Computed values

| crystal | space group | method | volume [Å³/atom] |
|---|---|---|---|
| aluminum niobate | P2/c, no. 13 | LDA | 10 |
| K2Sn2PSb | P3m1 | r²SCAN | 33 |